Calculations on a loss peak (mostly the wag of CH2 bonded to C and three Ru) in the infrared difference spectrum (after less before, reacting groups only, field normal to the surface, 20 cm-1 line width) of the step Et* → CH2=CH2* + H* (earlier: Et is adsorbed alone) on Ru(0001) (clean) (lateral cell size 1.0 nm²) with r2SCAN+rVV10 (remark: not checked against measurements; the product may have lower forms) yield an IR intensity loss per cell (equivalent single line of the same peak height) of 1.9 km/mol.